{"compound": "Mg2BaSi2O7", "space_group": "C2/c", "system": "(001) in-plane biaxial strain of +4.5%", "method": "PET-MAD-S 1.6 (machine-learned potential)", "energy relative to the unstrained cell [meV/atom]": 10.73, "mean in-plane stress, positive in tension [GPa]": 1.986}
{"compound": "Ta7Co", "space_group": "Pm-3", "system": "+1.5% biaxial strain in the (001) plane", "method": "EAM (force field)", "energy relative to the unstrained cell [meV/atom]": 7.388, "mean in-plane stress, positive in tension [GPa]": 4.361}
{"compound": "SiGe4", "space_group": "R-3m", "system": "-2% biaxial strain in the (11-20) plane", "method": "r²SCAN", "energy relative to the unstrained cell [meV/atom]": 11.29, "mean in-plane stress, positive in tension [GPa]": -3.790}
{"compound": "antiperovskite Sc3InN", "space_group": "Pm-3m", "system": "+1% uniaxial strain along [001]", "method": "MACE-MPA-0 (machine-learned potential)", "energy relative to the unstrained cell [meV/atom]": 0.802, "uniaxial stress, positive in tension [GPa]": 1.429}
{"compound": "Y3La3P2As4", "space_group": "C2", "system": "uniaxial strain ∥ [010]: +1.5%", "method": "SevenNet-0 (machine-learned potential)", "energy relative to the unstrained cell [meV/atom]": 1.346, "uniaxial stress, positive in tension [GPa]": 1.089}
{"compound": "ordered WS1.5Se0.5", "space_group": "Cm", "system": "(100) in-plane biaxial strain of -1.2%", "method": "SevenNet-0+D3(BJ) (machine-learned potential)", "energy relative to the unstrained cell [meV/atom]": 4.308, "mean in-plane stress, positive in tension [GPa]": -3.263}
{"compound": "Al2CoIr", "space_group": "P4/mmm", "system": "(001) in-plane biaxial strain of +3%", "method": "PET-OMat-S (machine-learned potential)", "energy relative to the unstrained cell [meV/atom]": 24.57, "mean in-plane stress, positive in tension [GPa]": 9.999}
{"compound": "Al2Li3La", "space_group": "P6/mmm", "system": "uniaxial strain ∥ [11-20]: +0.5%", "method": "SOGGA", "energy relative to the unstrained cell [meV/atom]": -0.216, "uniaxial stress, positive in tension [GPa]": -0.744}